crystal  symmetry  case  functional  remark  formation energy [eV]
Ca5Ga3  Fmmm, no. 69  neutral antisite calcium on the gallium sublattice (Ca_Ga) (site 2 of 3), 32-atom cell, Ga-rich  r2SCAN+SOC  doubtful: it includes the strain energy of another functional's geometry  3.01
Ca2Pt3Sb  R-3m, no. 166  neutral antisite calcium on the antimony sublattice (Ca_Sb), 24-atom cell, from the pure elements  MS1  doubtful: it includes the strain energy of another functional's geometry  1.84
Ti2Si3C5  Imm2, no. 44  neutral carbon-site vacancy (V_C) (next to 4 Si), 50-atom cell, from the pure elements  DFT (r2SCAN)  -  2.84
Mg2Cd3ZnTe6  Cm  neutral Zn-on-Mg antisite (site 2 of 2), 36-atom cell, from the pure elements  DFT (PBEsol)  -  0.94
Ga7AsSb6  Imm2  neutral As-on-Sb antisite (site 2 of 3), 28-atom cell, from the pure elements  DFT (PBEsol)  -  -0.24
AlB2-type NbB2  P6/mmm, no. 191  neutral interstitial hydrogen (H_i), 24-atom cell, Nb-rich  DFT (r2SCAN)  -  2.39
Ga6P2As3Sb  Pmm2, no. 25  neutral arsenic interstitial (As_i), 24-atom cell, from the pure elements  DFT (r2SCAN)  -  3.34
WMo3Se5Te3  Pm, no. 6  neutral selenium interstitial (Se_i), 24-atom cell, from the pure elements  vdW-DF3-opt1  doubtful: it includes the strain energy of another functional's geometry  2.17
AuRhO2  P6_3/mmc, no. 194  neutral oxygen interstitial (O_i), 32-atom cell, from the pure elements  DFT (LDA)  doubtful: it includes the strain energy of another functional's geometry  0.40
Ac4CoCl5  C2/m  neutral Ac interstitial, 30-atom cell, from the pure elements  MACE-MPA-0 (machine-learned potential)  -  1.44
YAlSi2  P-3m1, no. 164  neutral silicon-site vacancy (V_Si) (4-fold site), 32-atom cell, from the pure elements  MS-B86bl  doubtful  1.42
MgNi4As2  P4_2/mnm, no. 136  neutral antisite nickel on the magnesium sublattice (Ni_Mg), 28-atom cell, from the pure elements  hybrid DFT (HSE06)  doubtful: it includes the strain energy of another functional's geometry  0.90
CsGeBrI2  P1  neutral Cs vacancy, 30-atom cell, from the pure elements  hybrid DFT (HSE06)  doubtful: it includes the strain energy of another functional's geometry  3.71
Mo5Cr3N8  Pmm2, no. 25  neutral molybdenum-site vacancy (V_Mo) (site 4 of 4), 32-atom cell, from the pure elements  DFT (PBEsol)  doubtful: the cells may be in different spin or electronic states, so their differences needn't come from the stated change  0.64
Y4TeSe2  R-3m, no. 166  neutral selenium interstitial (Se_i), 28-atom cell, from the pure elements  r2SCAN+SOC  doubtful: it includes the strain energy of another functional's geometry  -3.59
SrTiPd6  P4/mmm, no. 123  neutral strontium-site vacancy (V_Sr), 32-atom cell, from the pure elements  r2SCAN+SOC  doubtful: it includes the strain energy of another functional's geometry  3.07